Calculated properties

α-cristobalite SiO2(101) with 4.9 single silanols per nm², reaction La-O-H* + ZrCl4 → La-O-ZrCl3* + HCl (next cycle's ligand exchange; following O-H* + LaCp3 → O-La(C5H5)2* + CpH and then O-La(C5H5)2* + H2O → O-La(C5H5)(OH)* + CpH and then O-La(C5H5)(OH)* + H2O → O-La(OH)2* + CpH; the grafted La is bonded to two O and two OH of the surface), 1.63 nm² cell; HSE06-D3(BJ)//r2SCAN+rVV10 (remark: the starting surface has a lower form); computed E_LUMO − E_HOMO of the thin slab before the step (surface states counted): 6.73 eV; vacuum-referenced highest occupied level of the unreacted slab: -7.95 eV; lowest unoccupied energy level of the starting slab with respect to vacuum: -1.23 eV; computed post-reaction bandgap of the thin slab with surface states included and any volatile product desorbed: 6.05 eV; E_HOMO (slab, vs. vacuum, after reaction, any gas product removed): -8.52 eV; lowest unoccupied orbital energy of the slab on the vacuum scale after the step, once any gaseous product has left: -2.47 eV